compound; symmetry; functional; result
CsGaBP2O8(OH); P2_1/c; r2SCAN meta-GGA; "oxygen 2p occupation number per atom 5.0; O 2p-band center vs. VBM (occupied states) -2.95 eV"
C16H22F4I2N2; P-1; r2SCAN+rVV10; "carbon 2p occupation number per atom 2.8; C 2p-band center vs. VBM (occupied states) -5.06 eV; hydrogen 1s occupation number per atom 0.7; H 1s-band center vs. VBM (occupied states) -5.22 eV; nitrogen 2p occupation number per atom 3.8; N 2p-band center vs. VBM (occupied states) -4.32 eV"
C8H5NiS3Se2; P2_1; r2SCAN+rVV10; "nickel 3d occupation number per atom 8.5; Ni 3d-band center vs. VBM (occupied states) -2.70 eV; carbon 2p occupation number per atom 3.1; hydrogen 1s occupation number per atom 0.7; H 1s-band center vs. VBM (occupied states) -7.61 eV; selenium 4p occupation number per atom 4.2"
Ti2GeN; R-3m; r2SCAN meta-GGA; "nitrogen 2p occupation number per atom 4.1; normalized first moment of the occupied N 2p projected density of states about EF -5.82 eV"
Ti3Mn2RuSi3; Amm2; r2SCAN meta-GGA; "silicon 3p occupation number per atom 3.1; normalized first moment of the occupied Si 3p projected density of states about EF -3.66 eV"
Pt4AgZn8; Pmm2; r2SCAN meta-GGA; "platinum 5d occupation number per atom 9.3; normalized first moment of the occupied Pt 5d projected density of states about EF -3.51 eV; silver 4d occupation number per atom 9.9; normalized first moment of the occupied Ag 4d projected density of states about EF -5.11 eV; zinc 3d occupation number per atom 10; normalized first moment of the occupied Zn 3d projected density of states about EF -7.67 eV"
Nb5GaSi2; I4/mcm; r2SCAN meta-GGA; "silicon 3p occupation number per atom 2.8; normalized first moment of the occupied Si 3p projected density of states about EF -3.28 eV"
Ag3InSn2; Cmcm; r2SCAN meta-GGA; "silver 4d occupation number per atom 9.8; normalized first moment of the occupied Ag 4d projected density of states about EF -5.30 eV; indium 5s occupation number per atom 1.5; normalized first moment of the occupied In 5s projected density of states about EF -5.28 eV; indium 5p occupation number per atom 2.1; normalized first moment of the occupied In 5p projected density of states about EF -3.15 eV"
HfTi2; P-62m; r2SCAN meta-GGA; "hafnium 5d occupation number per atom 3.2; normalized first moment of the occupied Hf 5d projected density of states about EF -1.76 eV; titanium 3d occupation number per atom 2.9; normalized first moment of the occupied Ti 3d projected density of states about EF -1.35 eV"
Fe2ZnAl3; P4/mmm; r2SCAN meta-GGA; "iron 3d occupation number per atom 7.1; normalized first moment of the occupied Fe 3d projected density of states about EF -1.65 eV; zinc 3d occupation number per atom 9.9; normalized first moment of the occupied Zn 3d projected density of states about EF -8.13 eV; aluminum 3p occupation number per atom 2.5; normalized first moment of the occupied Al 3p projected density of states about EF -4.17 eV"
HfZr2; P-62m; r2SCAN meta-GGA; "hafnium 5d occupation number per atom 3.0; normalized first moment of the occupied Hf 5d projected density of states about EF -1.63 eV; zirconium 4d occupation number per atom 3.1; normalized first moment of the occupied Zr 4d projected density of states about EF -1.62 eV"
Ba2Mg3Ag; R-3m; r2SCAN meta-GGA; "barium 5p occupation number per atom 6.0; normalized first moment of the occupied Ba 5p projected density of states about EF -14.20 eV; silver 4d occupation number per atom 9.9; normalized first moment of the occupied Ag 4d projected density of states about EF -4.64 eV"
UOBr4; I4/m; r2SCAN+rVV10; "bromine 4p occupation number per atom 5.1; Br 4p-band center vs. VBM (occupied states) -1.28 eV"
Y2MoC2; P4_2/mnm; r2SCAN meta-GGA; "yttrium 4d occupation number per atom 2.0; molybdenum 4d occupation number per atom 4.9; normalized first moment of the occupied Mo 4d projected density of states about EF -3.15 eV; carbon 2p occupation number per atom 3.2; normalized first moment of the occupied C 2p projected density of states about EF -3.39 eV"
MnTeO4; Cmmm; r2SCAN+U; "oxygen 2p occupation number per atom 5.0; normalized first moment of the occupied O 2p projected density of states about EF -4.77 eV"
Nb3MnIr4; Pmma; r2SCAN meta-GGA; "niobium 4d occupation number per atom 4.2; normalized first moment of the occupied Nb 4d projected density of states about EF -2.96 eV; manganese 3d occupation number per atom 5.5; normalized first moment of the occupied Mn 3d projected density of states about EF -3.04 eV; iridium 5d occupation number per atom 7.9; normalized first moment of the occupied Ir 5d projected density of states about EF -3.32 eV"
Ti6PtBi; Pm-3; r2SCAN meta-GGA; "titanium 3d occupation number per atom 3.0; normalized first moment of the occupied Ti 3d projected density of states about EF -1.29 eV; platinum 5d occupation number per atom 8.8; normalized first moment of the occupied Pt 5d projected density of states about EF -3.91 eV; bismuth 6s occupation number per atom 1.6; normalized first moment of the occupied Bi 6s projected density of states about EF -12.32 eV"
Hf3Ti7Ga3Sb3; P-62m; r2SCAN meta-GGA; "gallium 4p occupation number per atom 2.7; normalized first moment of the occupied Ga 4p projected density of states about EF -2.37 eV; antimony 5s occupation number per atom 1.4; normalized first moment of the occupied Sb 5s projected density of states about EF -10.70 eV; antimony 5p occupation number per atom 3.6; normalized first moment of the occupied Sb 5p projected density of states about EF -4.09 eV"
Sr2RhPt3As4; P-4m2; r2SCAN meta-GGA; "rhodium 4d occupation number per atom 8.4; normalized first moment of the occupied Rh 4d projected density of states about EF -2.36 eV; platinum 5d occupation number per atom 8.9; normalized first moment of the occupied Pt 5d projected density of states about EF -3.85 eV; arsenic 4s occupation number per atom 1.7; normalized first moment of the occupied As 4s projected density of states about EF -11.75 eV"
Ba2AuGa2; C2/c; r2SCAN meta-GGA; "barium 5p occupation number per atom 6.0; normalized first moment of the occupied Ba 5p projected density of states about EF -14.11 eV; gold 5d occupation number per atom 9.7; normalized first moment of the occupied Au 5d projected density of states about EF -4.61 eV; gallium 4s occupation number per atom 1.4; normalized first moment of the occupied Ga 4s projected density of states about EF -5.92 eV"
Cs4H2BrCl; P2/m; r2SCAN+rVV10; "cesium 5p occupation number per atom 6.0; Cs 5p-band center vs. VBM (occupied states) -7.99 eV; hydrogen 1s occupation number per atom 1.6; H 1s-band center vs. VBM (occupied states) -0.13 eV; bromine 4p occupation number per atom 5.8; Br 4p-band center vs. VBM (occupied states) -2.07 eV"
NiAu3Sn6; P2_1/c; r2SCAN meta-GGA; "tin 5p occupation number per atom 2.6; normalized first moment of the occupied Sn 5p projected density of states about EF -3.48 eV"
TlLaCdBr6; P-31c; r2SCAN+rVV10; "cadmium 4d occupation number per atom 10; Cd 4d-band center vs. VBM (occupied states) -7.46 eV; bromine 4p occupation number per atom 5.5; Br 4p-band center vs. VBM (occupied states) -1.66 eV"
Co3Cr3Te2O16; Cm; r2SCAN+U; "tellurium 5p occupation number per atom 1.3; Te 5p-band center vs. VBM (occupied states) -6.39 eV; oxygen 2p occupation number per atom 4.9; O 2p-band center vs. VBM (occupied states) -3.54 eV"
Ga5Al; I4/mcm; r2SCAN meta-GGA; "gallium 4s occupation number per atom 1.2; normalized first moment of the occupied Ga 4s projected density of states about EF -5.45 eV; gallium 4p occupation number per atom 1.8; normalized first moment of the occupied Ga 4p projected density of states about EF -4.08 eV; aluminum 3p occupation number per atom 2.0; normalized first moment of the occupied Al 3p projected density of states about EF -4.95 eV"
C12H44Cl12In2N6O4; P-1; r2SCAN+rVV10; "indium 5p occupation number per atom 0.8; In 5p-band center vs. VBM (occupied states) -2.03 eV; carbon 2p occupation number per atom 2.9; C 2p-band center vs. VBM (occupied states) -4.83 eV; oxygen 2p occupation number per atom 5.0; O 2p-band center vs. VBM (occupied states) -3.49 eV"
AlHSe; Pnnm; r2SCAN+rVV10; "aluminum 3p occupation number per atom 1.6; hydrogen 1s occupation number per atom 1.2; H 1s-band center vs. VBM (occupied states) -2.20 eV; selenium 4p occupation number per atom 4.6; Se 4p-band center vs. VBM (occupied states) -2.09 eV"
RbMnCl3; Pm-3m; r2SCAN+U; "rubidium 4p occupation number per atom 6.0; Rb 4p-band center vs. VBM (occupied states) -8.91 eV; manganese 3d occupation number per atom 5.2; Mn 3d-band center vs. VBM (occupied states) -2.39 eV; chlorine 3p occupation number per atom 5.7; Cl 3p-band center vs. VBM (occupied states) -1.68 eV"
Cr2AlB6; P6/mmm; r2SCAN meta-GGA; "chromium 3d occupation number per atom 5.1; normalized first moment of the occupied Cr 3d projected density of states about EF -2.91 eV; aluminum 3p occupation number per atom 1.4; normalized first moment of the occupied Al 3p projected density of states about EF -9.13 eV; boron 2p occupation number per atom 2.7; normalized first moment of the occupied B 2p projected density of states about EF -6.15 eV"
RuPd4Pt5; P4/mmm; r2SCAN meta-GGA; "ruthenium 4d occupation number per atom 7.1; normalized first moment of the occupied Ru 4d projected density of states about EF -3.19 eV; palladium 4d occupation number per atom 9.2; normalized first moment of the occupied Pd 4d projected density of states about EF -2.78 eV; platinum 5d occupation number per atom 8.9; normalized first moment of the occupied Pt 5d projected density of states about EF -3.41 eV"
TlBa2Cu2AmO7; Pmm2; r2SCAN+U; "oxygen 2p occupation number per atom 5.0; normalized first moment of the occupied O 2p projected density of states about EF -3.31 eV"
Fe2RuGe; Pmmm; r2SCAN meta-GGA; "iron 3d occupation number per atom 6.7; normalized first moment of the occupied Fe 3d projected density of states about EF -2.80 eV; ruthenium 4d occupation number per atom 7.5; normalized first moment of the occupied Ru 4d projected density of states about EF -3.02 eV; germanium 4s occupation number per atom 1.3; normalized first moment of the occupied Ge 4s projected density of states about EF -10.13 eV"